Simulation summary

DFT (r2SCAN) predicts that an O atom (bonded to 3 Zn; 2.20 Å from the defect) at an O vacancy holding two H (charge +2; as one H on metal and a hydroxyl; the missing O was bonded to 4 Zn; nearest metals Zn at 2.0 Å, Zn at 2.3 Å, Zn at 2.3 Å, Zn at 2.3 Å and Zn at 3.5 Å) in amorphous In-Ga-Zn oxide (In:Ga:Zn = 1:1:4) (remark: such values missed their lab check; a learned potential made the glass) has a quadrupole coupling C_Q of ¹⁷O of 3.87 MHz and a field-gradient asymmetry η of 0.41. DFT (r2SCAN) gives an O atom (bonded to 2 In and 2 Ga; to 1 In and 2 Ga without the defect; 2.90 Å from the defect) at interstitial H (charge -1; as H on metal; nearest metals Ga at 1.6 Å, Zn at 2.3 Å, Zn at 2.5 Å, In at 3.1 Å and Ga at 3.1 Å) in melt-quenched amorphous InGaZnO4 (quench rate 270 K/ps) (remark: such values missed their lab check; a learned potential made the glass; usually not the lowest form at this charge) a quadrupole coupling C_Q of ¹⁷O of 3.97 MHz and a field-gradient asymmetry η of 0.28. DFT (r2SCAN) gives an O atom (bonded to 4 In at 2.09 to 2.24 Å) in amorphous In-Ga-O with In:Ga = 3:1 (sample 4, generated by quenching, no defect introduced) (remark: such values missed their lab check; a learned potential made the glass) a quadrupole coupling C_Q of ¹⁷O of 1.78 MHz and a field-gradient asymmetry η of 0.85. HSE06 on r2SCAN geometries predicts that an O atom (bonded to 3 In; 3.75 Å from the defect) at interstitial H (charge +1; as a hydroxyl; nearest metals In at 2.6 Å, Zn at 2.6 Å, In at 2.6 Å, In at 2.6 Å and In at 2.7 Å) in amorphous In-Ga-Zn-O (In:Ga:Zn = 5:1:3) (remark: such values missed their lab check; a learned potential made the glass) has a quadrupole coupling C_Q of ¹⁷O of 5.76 MHz. LAK on r2SCAN geometries predicts that an O atom (bonded to 3 Ga at 1.86 to 1.90 Å) (the highest in coupling of 3 such) in amorphous Ga-Zn-O with Ga:Zn = 5:1 (sample 2, generated by quenching, no defect introduced) (remark: such values missed their lab check; a learned potential made the glass) has a quadrupole coupling C_Q of ¹⁷O of 5.12 MHz. LAK on r2SCAN geometries gives an O atom (bonded to 1 Ga and 2 Zn; 2.49 Å from the defect) at an O vacancy holding one H (charge -1; as H on metal; the missing O was bonded to 2 Ga and 1 Zn; nearest metals Ga at 1.9 Å, Zn at 1.9 Å, Ga at 2.4 Å, Zn at 3.2 Å and Ga at 3.3 Å) in amorphous Ga-Zn-O with Ga:Zn = 1:1 (remark: such values missed their lab check; a learned potential made the glass; metals trap two of the electrons, and in HSE06 such forms are almost never as stable as charge +1) a quadrupole coupling C_Q of ¹⁷O of -3.80 MHz. DFT (r2SCAN) predicts that an O atom (of a hydroxyl; neighbours Ga at 1.91 Å (which has 4 O), Ga at 1.95 Å (4 O); H at 0.993 Å; 0.99 Å from the defect) at interstitial H (charge +1; as a hydroxyl; nearest metals Ga at 2.4 Å, Ga at 2.5 Å, Ga at 2.5 Å, Ga at 2.7 Å and In at 3.2 Å) in amorphous In-Ga-Zn oxide (In:Ga:Zn = 1:3:2) (remark: such values missed their lab check; a learned potential made the glass) has a quadrupole coupling C_Q of ¹⁷O of 6.56 MHz and a field-gradient asymmetry η of 0.35. LAK on r2SCAN geometries gives an O atom (bonded to 1 In, 1 Ga and 2 Zn; 3.36 Å from the defect) at interstitial H (charge -1; as a hydroxyl; nearest metals In at 2.6 Å, In at 2.6 Å, In at 2.8 Å, Zn at 3.1 Å and In at 3.2 Å) in amorphous In-Ga-Zn-O (In:Ga:Zn = 2:2:1) (remark: such values missed their lab check; a learned potential made the glass; metals trap two of the electrons, and in HSE06 such forms are almost never as stable as charge +1; includes a lasting rearrangement of the glass) a quadrupole coupling C_Q of ¹⁷O of 2.94 MHz. LAK on r2SCAN geometries gives an O atom (bonded to 2 In and 1 Ga at 1.87 to 2.23 Å) in amorphous In-Ga-Zn-O (In:Ga:Zn = 3:1:2) (sample 3, generated by quenching, no defect introduced) (remark: such values missed their lab check; a learned potential made the glass) a quadrupole coupling C_Q of ¹⁷O of 4.88 MHz. LAK on r2SCAN geometries predicts that an O atom (bonded to 3 In and 1 Ga at 2.05 to 2.19 Å) in amorphous In-Ga-Zn-O (In:Ga:Zn = 10:1:1) (sample 3, generated by quenching, no defect introduced) (remark: such values missed their lab check; a learned potential made the glass) has a quadrupole coupling C_Q of ¹⁷O of -1.16 MHz. DFT (r2SCAN) gives an O atom (bonded to 2 Ga; 3.45 Å from the defect) at an O vacancy holding one H (charge -1; as H on metal; the missing O was bonded to 1 In, 2 Ga and 1 Zn; nearest metals Zn at 1.5 Å, Ga at 1.8 Å, Ga at 2.1 Å, Zn at 2.6 Å and In at 3.6 Å) in amorphous In-Ga-Zn-O (In:Ga:Zn = 2:3:1) (remark: such values missed their lab check; a learned potential made the glass; metals trap two of the electrons, and in HSE06 such forms are almost never as stable as charge +1) a quadrupole coupling C_Q of ¹⁷O of -5.12 MHz and a field-gradient asymmetry η of 0.87. HSE06 on r2SCAN geometries gives an O atom (bonded to 2 Ga and 1 Zn; 2.81 Å from the defect) at an O vacancy holding one H (charge -1; as H on metal; the missing O was bonded to 2 Ga and 2 Zn; nearest metals Ga at 1.1 Å, Ga at 1.7 Å, Zn at 2.5 Å, Ga at 3.2 Å and Zn at 3.4 Å) in amorphous Ga-Zn-O with Ga:Zn = 2:1 (remark: such values missed their lab check; a learned potential made the glass; metals trap two of the electrons, and in HSE06 such forms are almost never as stable as charge +1; includes a lasting rearrangement of the glass) a quadrupole coupling C_Q of ¹⁷O of 5.34 MHz. DFT (r2SCAN) predicts that an O atom (bonded to 1 In and 2 Ga; 3.28 Å from the defect) at an O vacancy holding one H (charge +1; as H on metal; the missing O was bonded to 1 In and 2 Ga; nearest metals Ga at 1.9 Å, In at 2.5 Å, Ga at 2.9 Å, Ga at 2.9 Å and Ga at 3.3 Å) in amorphous In-Ga-Zn oxide (In:Ga:Zn = 1:4:1) (remark: such values missed their lab check; a learned potential made the glass) has a quadrupole coupling C_Q of ¹⁷O of 5.18 MHz and a field-gradient asymmetry η of 0.51. DFT (r2SCAN) predicts that an O atom (bonded to 1 In and 2 Zn; to 1 In and 3 Zn without the defect; 1.68 Å from the defect) at an O vacancy holding two H (charge +2; as one H on metal and a hydroxyl; the missing O was bonded to 3 In; nearest metals In at 1.8 Å, In at 2.5 Å, In at 2.7 Å, Zn at 3.3 Å and In at 3.5 Å) in amorphous In-Ga-Zn-O (In:Ga:Zn = 3:1:1) (remark: such values missed their lab check; a learned potential made the glass) has a quadrupole coupling C_Q of ¹⁷O of -4.30 MHz and a field-gradient asymmetry η of 0.67. LAK on r2SCAN geometries predicts that an O atom (bonded to 1 In and 3 Zn at 1.92 to 2.09 Å) in amorphous In-Zn oxide (In:Zn = 1:1) (defect-free, quenched sample 3) (remark: such values missed their lab check; a learned potential made the glass) has a quadrupole coupling C_Q of ¹⁷O of -1.93 MHz. LAK on r2SCAN geometries gives an O atom (bonded to 1 Ga and 3 Zn; 3.16 Å from the defect) at an O vacancy holding two H (charge +2; as one H on metal and a hydroxyl; the missing O was bonded to 1 Ga and 3 Zn; nearest metals Ga at 1.8 Å, Zn at 2.1 Å, Zn at 2.3 Å, Zn at 2.8 Å and Zn at 3.3 Å) in amorphous In-Ga-Zn-O (In:Ga:Zn = 1:3:6) (remark: such values missed their lab check; a learned potential made the glass; the structure isn't a minimum in HSE06) a quadrupole coupling C_Q of ¹⁷O of 3.49 MHz.